Simulation summary

fcc Cu/fcc Rh (111) interface, most stable of 3 small samples, stacked bottom to top, 13:12 surface unit cells, max. strain 1.1%, 16° twist between close-packed directions, the two interfacial planes randomly intermixed (~50% of atoms exchanged) by DFT-r2SCAN (remark: the mixing is imposed, and needn't be stable) -> smallest nearest-neighbour Cu–Rh separation between the lower copper and upper rhodium crystals 2.44 Å